DFT results

| formula | symmetry | case | theory | result |
|---|---|---|---|---|
| ordered In$_{0.5}$Al$_{0.5}$P$_{0.5}$As$_{0.5}$ | Pmm2 | under an applied pressure of 1 GPa | PBE | longest In bond length in the first coordination shell 2.622 Å; dilatation ΔV/V -1.506 % |
| MoWO5 | I4mm | - | PBEsol | volume 17.6 Å³ per atom |